Within revPBE, mercury zinc sulfide (HgZnS₂) (P3m1) is found to have a hole mass (harmonic mean over directions) of 0.256 m_e.